Computed values

The reaction Si-O + HCl → Si-Cl + H-O of one molecule with one Si-O bond in amorphous SiO₂ containing one OH for every six silicon atoms (simulated as Si₃₆O₇₅H₆) (one representative site, d(Si–O) = 1.64 Å, ∠Si–O–Si = 132°, attacked Si bound to 4 O, leaving O to 2 Si) was studied in transition-state theory on r2SCAN+rVV10 (remark: not checked against measurements; the glass is a bond-switching model; may be several orders of magnitude too high; the highest of 2 saddles; includes a lasting rearrangement of the glass; no tunnelling or back reaction), where its log10 of the reaction rate per bond in s⁻¹ at 25 °C, in equilibrium with the gas at 1 bar equals -22.5.
The reaction Al-O + H2S → Al-SH + H-O of one molecule with one Al-O bond in Al₂O₃ (amorphous) (single typical site: bond length 1.75 Å, Al under attack with 4 O neighbors, departing O with 3 Al neighbors and angles to the bond of 123° and 132°) was studied in transition-state theory on r2SCAN+rVV10 (remark: not checked against measurements; a learned potential made the glass; other bonds change too; may be several orders of magnitude too high; the search is unsure in glasses with a metal; the attacked bond doesn't fully break; no tunnelling or back reaction), where its log10 of the reaction rate per bond in s⁻¹ at 25 °C, in equilibrium with the gas at 1 bar equals -69.4.
The reaction Si-Si + NH3 → Si-NH2 + H-Si of one molecule with one Si-Si bond in hydrogenated amorphous silicon (a-Si:H) containing 10% hydrogen (H₁₂Si₁₀₈ supercell) (at one 2.48 Å bond picked for a low transition state, with the attacked Si bonded to 1 H and 3 Si, and the leaving Si to 4 Si at angles of 101°, 118° and 126° to the bond) was studied in transition-state theory on r2SCAN+rVV10 (remark: not checked against measurements; a learned potential made the glass; other bonds change too; some cells of the glass have a lower form; may be several orders of magnitude too high; the highest of 2 saddles; rough, as the saddle's unstable mode wasn't resolved; no tunnelling or back reaction), where its log10 of the reaction rate per bond in s⁻¹ at 25 °C, in equilibrium with the gas at 1 bar equals -12.2.
Within transition-state theory on r2SCAN+rVV10, the reaction Si-O + H2O → Si-OH + H-O of one molecule with one Si-O bond in Hf₂Si₂O₅N₂ (amorphous) (single representative site, bond length 1.59 Å, bond angle 129° at the leaving O, nearest neighbors 4 O for the attacked Si and 1 Si and 1 Hf for the leaving O) (remark: not checked against measurements; a learned potential made the glass; other bonds change too; may be several orders of magnitude too high; the search is unsure in glasses with a metal; the attacked bond doesn't fully break; no tunnelling or back reaction) is found to have a log10 of the reaction rate per bond in s⁻¹ at 25 °C, in equilibrium with the gas at 1 bar of -28.8.
Within transition-state theory on r2SCAN+rVV10, the reaction Al-O + NH3 → Al-NH2 + H-O of one molecule with one Al-O bond in amorphous Zr2Al2O7 (at one 1.78 Å bond picked as typical, with the attacked Al bonded to 5 O, and the leaving O to 2 Al and 1 Zr at angles of 95° and 136° to the bond) (remark: not checked against measurements; a learned potential made the glass; other bonds change too; may be several orders of magnitude too high; the search is unsure in glasses with a metal; the attacked bond doesn't fully break; includes a lasting rearrangement of the glass; no tunnelling or back reaction) is found to have a log10 of the reaction rate per bond in s⁻¹ at 25 °C, in equilibrium with the gas at 1 bar of -40.5.
Within transition-state theory on r2SCAN+rVV10, the reaction P-O + NH3 → P-NH2 + H-O of one molecule with one P-O bond in BPSG (Si₂₈B₆P₄O₇₅ model, Si:B:P = 14:3:2) (single representative site, bond length 1.57 Å, bond angle 138° at the leaving O, nearest neighbors 4 O for the attacked P and 1 P and 1 Si for the leaving O) (remark: not checked against measurements; the glass is a bond-switching model; other bonds change too; may be several orders of magnitude too high; the highest of 2 saddles; the H passes by way of another atom; a higher saddle may lie on the way; no tunnelling or back reaction) is found to have a log10 of the reaction rate per bond in s⁻¹ at 25 °C, in equilibrium with the gas at 1 bar of -19.0.
The reaction P-O + NH3 → P-NH2 + H-O of one molecule with one P-O bond in phosphosilicate glass with one P to eight Si (modelled as Si32P4O74) (at one 1.58 Å bond picked for a low transition state, with the attacked P bonded to 4 O, and the leaving O to 2 P at an angle of 132° to the bond) was studied in transition-state theory on r2SCAN+rVV10 (remark: not checked against measurements; the glass is a bond-switching model; other bonds change too; may be several orders of magnitude too high; rough, as the saddle's unstable mode wasn't resolved; no tunnelling or back reaction), where its log10 of the reaction rate per bond in s⁻¹ at 25 °C, in equilibrium with the gas at 1 bar equals -20.8.
Within transition-state theory on r2SCAN+rVV10, the reaction Si-O + NH3 → Si-NH2 + H-O of one molecule with one Si-O bond in Al₂SiO₅ (amorphous) (single representative site, bond length 1.61 Å, bond angle 150° at the leaving O, nearest neighbors 4 O for the attacked Si and 1 Si and 1 Al for the leaving O) (remark: not checked against measurements; a learned potential made the glass; other bonds change too; the search is unsure in glasses with a metal; the highest of 2 saddles; the attacked bond doesn't fully break; a higher saddle may lie on the way; no tunnelling or back reaction) is found to have a log10 of the reaction rate per bond in s⁻¹ at 400 °C, in equilibrium with the gas at 1 bar of -15.0 and a log10 of the reaction rate per bond in s⁻¹ at 900 °C, in equilibrium with the gas at 1 bar of -6.7.
The reaction In-O + H2O → In-OH + H-O of one molecule with one In-O bond in InGaZnO₄ (amorphous) (at one 2.27 Å bond picked as typical, with the attacked In bonded to 6 O, and the leaving O to 2 Ga, 1 Zn and 1 In at angles of 95°, 96° and 96° to the bond) was studied in transition-state theory on r2SCAN+rVV10 (remark: not checked against measurements; a learned potential made the glass; other bonds change too; may be several orders of magnitude too high; the search is unsure in glasses with a metal; the attacked bond doesn't fully break; a higher saddle may lie on the way; no tunnelling or back reaction), where its log10 of the reaction rate per bond in s⁻¹ at 25 °C, in equilibrium with the gas at 1 bar equals -14.6.
Within transition-state theory on r2SCAN+rVV10, the reaction Sc-O + H2O → Sc-OH + H-O of one molecule with one Sc-O bond in Sc₂O₃ (amorphous) (single representative site, r(Sc–O) = 2.31 Å, 7 O on the attacked Sc, 4 Sc on the leaving O, angles to the bond 90°/100°/132°) (remark: not checked against measurements; a learned potential made the glass; other bonds change too; may be several orders of magnitude too high; the search is unsure in glasses with a metal; rough, as the saddle's unstable mode wasn't resolved; a higher saddle may lie on the way; no tunnelling or back reaction) is found to have a log10 of the reaction rate per bond in s⁻¹ at 25 °C, in equilibrium with the gas at 1 bar of -23.7.
The reaction Si-O + NH3 → Si-NH2 + H-O of one molecule with one Si-O bond in MgSiO₃ (amorphous) (one typical site, d(Si–O) = 1.61 Å, ∠Si–O–X = 82°, 99° and 113° to this bond, attacked Si coordination 4 O, leaving O coordination 1 Si + 3 Mg) was studied in transition-state theory on r2SCAN+rVV10 (remark: not checked against measurements; a learned potential made the glass; other bonds change too; the search is unsure in glasses with a metal; the attacked bond doesn't fully break; no tunnelling or back reaction), where its log10 of the reaction rate per bond in s⁻¹ at 400 °C, in equilibrium with the gas at 1 bar equals -13.8 and its log10 of the reaction rate per bond in s⁻¹ at 900 °C, in equilibrium with the gas at 1 bar equals -5.9.
The reaction Si-N + H2O → Si-OH + H-N of one molecule with one Si-N bond in Si₂N₂O (amorphous) (single typical site: bond length 1.75 Å, Si under attack with 4 N neighbors, departing N with 3 Si neighbors and angles to the bond of 90° and 151°) was studied in transition-state theory on r2SCAN+rVV10 (remark: not checked against measurements; a learned potential made the glass; other bonds change too; no tunnelling or back reaction), where its log10 of the reaction rate per bond in s⁻¹ at 400 °C, in equilibrium with the gas at 1 bar equals -13.9 and its log10 of the reaction rate per bond in s⁻¹ at 900 °C, in equilibrium with the gas at 1 bar equals -6.1.
The reaction Ti-O + H2 → Ti-H + H-O of one molecule with one Ti-O bond in TiO₂ (amorphous) (one bond selected for low E_TS, r = 1.87 Å, CN(attacked Ti) = 5 O, CN(leaving O) = 3 Ti, θ(Ti–O–Ti) = 101° and 124° relative to the bond) was studied in transition-state theory on r2SCAN+rVV10 (remark: not checked against measurements; a learned potential made the glass; other bonds change too; the search is unsure in glasses with a metal; reducing the cations instead may be far more favourable; the attacked bond doesn't fully break; no tunnelling or back reaction), where its log10 of the reaction rate per bond in s⁻¹ at 400 °C, in equilibrium with the gas at 1 bar equals -2.4 and its log10 of the reaction rate per bond in s⁻¹ at 900 °C, in equilibrium with the gas at 1 bar equals 1.4.
Within transition-state theory on r2SCAN+rVV10, the reaction Zr-O + H2O → Zr-OH + H-O of one molecule with one Zr-O bond in non-crystalline ZrSiO₄ (at one 2.02 Å bond picked for a low product, with the attacked Zr bonded to 6 O, and the leaving O to 3 Zr at angles of 92° and 159° to the bond) (remark: not checked against measurements; a learned potential made the glass; other bonds change too; may be several orders of magnitude too high; the search is unsure in glasses with a metal; rough, as the saddle's unstable mode wasn't resolved; the attacked bond doesn't fully break; a higher saddle may lie on the way; no tunnelling or back reaction) is found to have a log10 of the reaction rate per bond in s⁻¹ at 25 °C, in equilibrium with the gas at 1 bar of -18.4.